compound; case; method; ionization potential [eV]
CoCl3; sheet; mBEEF; 7.74